r²SCAN+U gives Fe21O23 [P1, no. 1] a shear modulus of 65 GPa and a Young's modulus of elasticity of 173 GPa.
r²SCAN+U gives LiHgVO4 [P-42_1m, no. 113] a shear modulus of 23 GPa and a Young's modulus of elasticity of 61 GPa.
r²SCAN+rVV10 gives Ni3Si [Pm-3m] a shear modulus of 121 GPa and a Young's modulus of elasticity of 311 GPa. As measured, it has a Young's modulus of 139.3 GPa.
r²SCAN+rVV10 predicts that In2AlAsSe3 [Cm, no. 8] has a shear modulus of 21 GPa and a Young's modulus of elasticity of 52 GPa.
DFT (r2SCAN) predicts that face-centered cubic nickel has a shear modulus of 108 GPa and a Young's modulus of elasticity of 279 GPa. Measurements on it find a shear modulus of 75.8 GPa (293 K) and a Young's modulus of 210 GPa (approximate).
DFT (r2SCAN) gives CaRhCu [Imma, no. 74] a shear modulus of 43 GPa and a Young's modulus of elasticity of 113 GPa.
DFT (r2SCAN) predicts that Y5Os2O12 [C2/m, no. 12] has a shear modulus of 79 GPa and a Young's modulus of elasticity of 207 GPa.
DFT (r2SCAN) gives Mg2ZrO4 [C2/m, no. 12] a shear modulus of 63 GPa and a Young's modulus of elasticity of 165 GPa.